Task: estimate the DFT-r2SCAN result for Br-doped SnO2 (P42/mnm, 2.08% of O sites substituted, 1.1×10²¹ cm⁻³) (periodic array of neutral dopants, at the undoped r2SCAN lattice, site symmetry m, no spin-orbit coupling) (remark: the same calculation in HSE06 missed its lab check; another form is close in energy, and other methods may prefer it).
Answer: optical effective mass along c (undoped host with as many electrons in rigid bands) 0.356 m_e and optical effective mass perpendicular to c (undoped host with as many electrons in rigid bands) 0.435 m_e

Q: What does LAK on r2SCAN geometries give for Si3Ge in the P-4m2 structure with 3.12% substitution of Ge by Ga (3.8×10²⁰ cm⁻³) (ordered alloy, periodically repeated neutral dopants, lattice constants fixed at the undoped r2SCAN values, no SOC) (remark: the same calculation in HSE06 missed its lab check)?
A: The optical effective mass along c (undoped host with as many holes in rigid bands) is 0.338 m_e and the optical effective mass perpendicular to c (undoped host with as many holes in rigid bands) is 0.341 m_e.

Task: estimate the LAK on r2SCAN geometries result for SnO2:Sb (P42/mnm, 3.12% of Sn sites, [Sb] = 8.6×10²⁰ cm⁻³) (non-SOC calculation, ordered array of neutral impurities, host at its undoped r2SCAN lattice constants) (remark: the same calculation in HSE06 missed its lab check).
Answer: optical effective mass along c (undoped host with as many electrons in rigid bands) 0.335 m_e and optical effective mass perpendicular to c (undoped host with as many electrons in rigid bands) 0.409 m_e

Task: estimate the TASK on r2SCAN+rVV10 geometries result for 2H-WSe2 (P63/mmc) with As on 6.25% of the Se sites (2.0×10²¹ cm⁻³) (bulk layered crystal, periodic array of neutral dopants, at the undoped r2SCAN+rVV10 lattice, no spin-orbit coupling) (remark: the same calculation in HSE06 missed its lab check).
Answer: optical effective mass along c (undoped host with as many holes in rigid bands) 1.58 m_e and optical effective mass perpendicular to c (undoped host with as many holes in rigid bands) 0.708 m_e

Task: estimate the TASK on r2SCAN geometries result for 4H-SiC (P63mc) with Sb on 2.08% of the C sites (1.0×10²¹ cm⁻³) (periodic array of neutral dopants, site beside 4 Si (hexagonal), at the undoped r2SCAN lattice, site symmetry 3m, no spin-orbit coupling) (remark: the same calculation in HSE06 missed its lab check; another form is close in energy, and other methods may prefer it).
Answer: optical effective mass along c (undoped host with as many electrons in rigid bands) 0.554 m_e and optical effective mass perpendicular to c (undoped host with as many electrons in rigid bands) 0.371 m_e

Q: What does HSE06 on r2SCAN geometries give for Si3Ge (P-4m2) containing 1.5×10²¹ Sb atoms/cm³ in place of 12.5% of the Ge atoms (ordered alloy, periodically repeated neutral dopants, lattice constants fixed at the undoped r2SCAN values, no SOC) (remark: this method missed its lab check)?
A: The optical effective mass along c (undoped host with as many electrons in rigid bands) is 0.470 m_e and the optical effective mass perpendicular to c (undoped host with as many electrons in rigid bands) is 0.435 m_e.

Q: What does DFT-r2SCAN give for GaN:S (P6_3mc, N_S = 9.2×10²⁰ cm⁻³, substitutional on 2.08% of the N sublattice) (non-SOC calculation, ordered array of neutral impurities, host at its undoped r2SCAN lattice constants) (remark: the same calculation in HSE06 missed its lab check)?
A: The optical effective mass along c (undoped host with as many electrons in rigid bands) is 0.389 m_e and the optical effective mass perpendicular to c (undoped host with as many electrons in rigid bands) is 0.437 m_e.

Task: estimate the LAK on r2SCAN geometries result for arsenic-doped 4H-SiC (P6_3mc) with [As_Si] = 3.8×10²⁰ cm⁻³ (0.781% of that sublattice) (uncharged dopants in a regular array, each on a quasi-cubic site next to 4 carbon atoms, r2SCAN lattice as before doping, 3m symmetry at the dopant, SOC ignored) (remark: the same calculation in HSE06 missed its lab check; another form is close in energy, and other methods may prefer it).
Answer: optical effective mass along c (undoped host with as many electrons in rigid bands) 0.460 m_e and optical effective mass perpendicular to c (undoped host with as many electrons in rigid bands) 0.405 m_e

Task: estimate the DFT-r2SCAN result for H-doped SnO2 (P42/mnm, 2.08% of O sites substituted, 1.1×10²¹ cm⁻³) (non-SOC calculation, ordered array of neutral impurities, host at its undoped r2SCAN lattice constants) (remark: the same calculation in HSE06 missed its lab check).
Answer: optical effective mass along c (undoped host with as many electrons in rigid bands) 0.356 m_e and optical effective mass perpendicular to c (undoped host with as many electrons in rigid bands) 0.435 m_e

Q: What does LAK on r2SCAN geometries give for GaN (P63mc) with O on 2.08% of the N sites (9.2×10²⁰ cm⁻³) (periodic array of neutral dopants, at the undoped r2SCAN lattice, no spin-orbit coupling) (remark: the same calculation in HSE06 missed its lab check)?
A: The optical effective mass along c (undoped host with as many electrons in rigid bands) is 0.390 m_e and the optical effective mass perpendicular to c (undoped host with as many electrons in rigid bands) is 0.437 m_e.

Q: What does TASK on r2SCAN geometries give for InGaZnO4 (R3m) with [Sn_Ga] = 4.9×10²⁰ cm⁻³ (4% of all Ga sites) (gallium and zinc occupying different crystal layers, neutral dopant superlattice, r2SCAN cell parameters of the undoped host, SOC excluded) (remark: the same calculation in HSE06 missed its lab check)?
A: The optical effective mass along c (undoped host with as many electrons in rigid bands) is 0.376 m_e and the optical effective mass perpendicular to c (undoped host with as many electrons in rigid bands) is 0.366 m_e.

Q: What does LAK on r2SCAN geometries give for SnO2:Nb (P42/mnm, 3.12% of Sn sites, [Nb] = 8.6×10²⁰ cm⁻³) (non-SOC calculation, ordered array of neutral impurities, host at its undoped r2SCAN lattice constants) (remark: the same calculation in HSE06 missed its lab check; dopant states pin the Fermi level, so the carrier count is an estimate)?
A: The optical effective mass along c (undoped host with as many electrons in rigid bands) is 0.271 m_e and the optical effective mass perpendicular to c (undoped host with as many electrons in rigid bands) is 0.328 m_e.

Q: What does HSE06 on r2SCAN geometries give for 4H-SiC:P (P63mc, [P] = 1.0×10²¹ cm⁻³, 2.08% of Si sites) (uncharged dopants in a regular array, each on a quasi-cubic site next to 4 carbon atoms, r2SCAN lattice as before doping, 3m symmetry at the dopant, SOC ignored) (remark: this method missed its lab check; another form is close in energy, and other methods may prefer it)?
A: The optical effective mass along c (undoped host with as many electrons in rigid bands) is 0.616 m_e and the optical effective mass perpendicular to c (undoped host with as many electrons in rigid bands) is 0.364 m_e.

Task: estimate the DFT-r2SCAN result for GaN:Mg (P6_3mc, N_Mg = 6.1×10²⁰ cm⁻³, substitutional on 1.39% of the Ga sublattice) (non-SOC calculation, ordered array of neutral impurities, host at its undoped r2SCAN lattice constants) (remark: the same calculation in HSE06 missed its lab check).
Answer: optical effective mass along c (undoped host with as many holes in rigid bands) 1.53 m_e and optical effective mass perpendicular to c (undoped host with as many holes in rigid bands) 1.45 m_e

Q: What does r2SCAN on r2SCAN+rVV10 geometries give for 2H-WS2 (P63/mmc) with Br on 6.25% of the S sites (2.3×10²¹ cm⁻³) (bulk layered crystal, periodic array of neutral dopants, at the undoped r2SCAN+rVV10 lattice, no spin-orbit coupling) (remark: the same calculation in HSE06 missed its lab check)?
A: The optical effective mass along c (undoped host with as many electrons in rigid bands) is 0.756 m_e and the optical effective mass perpendicular to c (undoped host with as many electrons in rigid bands) is 0.600 m_e.

Q: What does LAK on r2SCAN geometries give for Si3Ge in the P-4m2 structure with 6.25% substitution of Ge by Ga (7.5×10²⁰ cm⁻³) (ordered alloy, periodically repeated neutral dopants, lattice constants fixed at the undoped r2SCAN values, no SOC) (remark: the same calculation in HSE06 missed its lab check)?
A: The optical effective mass along c (undoped host with as many holes in rigid bands) is 0.359 m_e and the optical effective mass perpendicular to c (undoped host with as many holes in rigid bands) is 0.358 m_e.

Task: estimate the LAK on r2SCAN geometries result for H-doped ZnO (P63mc, 6.25% of O sites substituted, 2.6×10²¹ cm⁻³) (periodically repeated neutral impurity with 3m point symmetry, at the pure host's r2SCAN lattice constants, SOC not included) (remark: the same calculation in HSE06 missed its lab check; another form is close in energy, and other methods may prefer it).
Answer: optical effective mass along c (undoped host with as many electrons in rigid bands) 0.567 m_e and optical effective mass perpendicular to c (undoped host with as many electrons in rigid bands) 0.586 m_e

Q: What does DFT-r2SCAN give for InGaZnO4 (R3m) with Ge on 11.1% of the Zn sites (1.4×10²¹ cm⁻³) (crystal with Ga and Zn in separate layers, periodic array of neutral dopants, at the undoped r2SCAN lattice, no spin-orbit coupling) (remark: the same calculation in HSE06 missed its lab check)?
A: The optical effective mass along c (undoped host with as many electrons in rigid bands) is 1.01 m_e and the optical effective mass perpendicular to c (undoped host with as many electrons in rigid bands) is 0.540 m_e.

Q: What does HSE06 on r2SCAN geometries give for GaN (P63mc) with Te on 2.78% of the N sites (1.2×10²¹ cm⁻³) (periodic array of neutral dopants, at the undoped r2SCAN lattice, no spin-orbit coupling) (remark: this method missed its lab check)?
A: The optical effective mass along c (undoped host with as many electrons in rigid bands) is 0.413 m_e and the optical effective mass perpendicular to c (undoped host with as many electrons in rigid bands) is 0.465 m_e.

Task: estimate the LAK on r2SCAN+rVV10 geometries result for Mo-site-doped 2H-MoSe2 (P63/mmc) with an atomic ratio Nb/(Mo + Nb) of 3.12% (5.0×10²⁰ cm⁻³) (bulk layered structure, periodically repeated neutral impurities, r2SCAN+rVV10 lattice of the pure host, spin-orbit coupling not included) (remark: the same calculation in HSE06 missed its lab check).
Answer: optical effective mass along c (undoped host with as many holes in rigid bands) 1.34 m_e and optical effective mass perpendicular to c (undoped host with as many holes in rigid bands) 0.872 m_e

Task: estimate the HSE06 on r2SCAN geometries result for ZnO (P63mc) with La on 6.25% of the Zn sites (2.6×10²¹ cm⁻³) (periodic array of neutral dopants, at the undoped r2SCAN lattice, no spin-orbit coupling) (remark: this method missed its lab check).
Answer: optical effective mass along c (undoped host with as many electrons in rigid bands) 0.538 m_e and optical effective mass perpendicular to c (undoped host with as many electrons in rigid bands) 0.557 m_e

Task: estimate the LAK on r2SCAN geometries result for Si3Ge (P-4m2) with Sb on 3.12% of the Ge sites (3.8×10²⁰ cm⁻³) (ordered alloy, periodic array of neutral dopants, at the undoped r2SCAN lattice, no spin-orbit coupling) (remark: the same calculation in HSE06 missed its lab check).
Answer: optical effective mass along c (undoped host with as many electrons in rigid bands) 0.368 m_e and optical effective mass perpendicular to c (undoped host with as many electrons in rigid bands) 0.487 m_e

Task: estimate the DFT-r2SCAN result for Si3Ge (P-4m2) with Te on 2.08% of the Ge sites (2.5×10²⁰ cm⁻³) (ordered alloy, periodic array of neutral dopants, at the undoped r2SCAN lattice, no spin-orbit coupling) (remark: the same calculation in HSE06 missed its lab check).
Answer: optical effective mass along c (undoped host with as many electrons in rigid bands) 0.384 m_e and optical effective mass perpendicular to c (undoped host with as many electrons in rigid bands) 0.462 m_e